Computed values

PBE+D3(BJ) gives substitutional iodine on the selenium site in TeSe in P3221 (+1.6% biaxial strain in the (0001) plane, 1/12 doping) a length of lattice vector a of 4.234 Å, a unit-cell parameter c of 11.17 Å, a doped-site bond distance d_avg, averaged over the 2 nearest neighbours of 3.042 Å and a volume change per atom of 1.536 %.
r2SCAN predicts that substitutional nitrogen on the phosphorus site (next to 4 In) in In3AlP2As2 in Pmm2 (1 in every 8 substituted) has a length of lattice vector a of 4.112 Å, a lattice constant b of 8.250 Å, a unit-cell parameter c of 5.848 Å, a doped-site bond distance d_avg, averaged over the 4 nearest neighbours of 2.230 Å and a volume change per atom of -2.934 %.